Computed values

Formula	Space group	Theory	Lowest q = 0 optical phonon frequency ν_opt (minus sign if imaginary) [cm^-1]
AgNi2Al3	P2/m	LDA	110.5